First-principles data

HSE06 on r2SCAN geometries run on low-density non-crystalline InGaZnO4 (mass density 4.75 g/cm³), In atom (bonded to 4 O; 2.13 Å from the defect) at an O vacancy holding one H (charge +1; as H on metal; the missing O was bonded to 2 In and 1 Ga; nearest metals Ga at 1.7 Å, In at 2.1 Å, Zn at 3.3 Å, In at 3.4 Å and In at 3.6 Å) (remark: such values missed their lab check, which had only other elements; a learned potential made the glass; includes a lasting rearrangement of the glass; the sign means little, as η is near 1) finished: C_Q (e²qQ/h) of ¹¹⁵In = -405 MHz
r2SCAN+rVV10 run on benzotriazole adsorbed on amorphous SiO2 with 2.1 OSiMe3 and 2.1 OH per nm², coverage 0.69 per nm², intact (remark: not checked against measurements; distant slab atoms move, so it may depend on the cell's size; one small patch, and a learned potential made the glass; the surface is metastable, as it has a lower form) finished: adsorption energy, defined as E(adsorbate/surface) − E(surface) − E(free adsorbate) = -0.89 eV
ωB97M-V//r2SCAN+rVV10 run on hydroxylated monoclinic HfO2(-111) (2.3 terminal OH and 2.3 bridging OH per nm²) with adsorbed HCl, non-dissociative adsorption, θ = 0.76 nm⁻² (remark: not checked against measurements; at best metastable, as a reacted form is lower in r2SCAN+rVV10) finished: adsorption energy, defined as E(adsorbate/surface) − E(surface) − E(free adsorbate) = -0.59 eV
harmonic transition-state theory on rev-vdW-DF2 run on reaction RuO(cymene)* → RuO* + cymene* on Ru(10-15), cymene: p-cymene (remark: this method missed its lab check on barriers; a bond is so stretched that an adsorbate may be little more than its pieces; the path may not begin at the reactant's pose) finished: log10 of the forward rate constant in s⁻¹ at 200 °C = 10.5, log10 of the forward rate constant in s⁻¹ at 300 °C = 11.0, log10 of the forward rate constant in s⁻¹ at 400 °C = 11.3
transition-state theory on r2SCAN+rVV10 run on amorphous TiO2 with 4.1 OH/nm², reaction [C6H6N]* + HfCl4 → Cl* + [C6H6N]HfCl3* at a full inhibitor layer of aniline (bound by aniline + OH* → C6H6N* + H2O; 2.7 per nm²), at a gas pressure of 10 Pa, in a 1.46 nm² simulation cell (remark: not checked against measurements; from a constrained structure, not a true saddle; one patch of a glass that a learned potential made; the top lies beyond the product, and no barrier on the way was located; with estimated vibrations) finished: base-10 logarithm of the Arrhenius A factor for reaction from the adsorbed precursor state in s⁻¹ at 250 °C = 13.1
rev-vdW-DF2 run on reaction CCHCHCHCHCC* + O* → CCHCHCCHCC* + OH* on the Mo(110) surface finished: carbon-hydrogen distance in the activated complex (bond being broken) = 1.59 Å, H–O distance in the transition state, forming bond = 1.22 Å, imaginary frequency of the transition state (magnitude, rigid slab) = 1426 cm^-1, net Bader charge of the adsorbate at the transition state = -3.48 e, E_ZPE(TS) − E_ZPE(IS) = -0.17 eV
r2SCAN run on F-terminated Si(111) (one F per surface Si atom), recoil ejection of SiF from the surface, center-of-mass impulse on SiF along the outward normal, with its Si atom 1.61 Å below the highest atom and 3 Si-Si bonds to the substrate, cell area 1.15 nm², T = 0 K finished: mean length of its Si-Si bonds to the surface (before the kick) = 2.34 Å, Si-F bond length within the group (before the kick) = 1.61 Å, total QTAIM charge of the group prior to recoil = -0.06 e